Calculated properties

Q: What does PBEsol on HSE06 geometries give for the C–vacancy complex (C_As–V_As) in zinc blende gallium arsenide [F-43m] (charge +1, spin 1/2, about Cs symmetry, nucleus: As with 4 Ga at 2.44 to 2.47 Å, 2.44 Å from the atom with the most spin) (remark: this charge is never the stable one; the isotropic part lacks core polarization; in a test radical the isotropic part was over 25% off the all-electron value)?
A: The isotropic ⁷⁵As hyperfine coupling a is 9.68 MHz and the axial ⁷⁵As hyperfine coupling b (A∥ = a + 2b) is 13.0 MHz.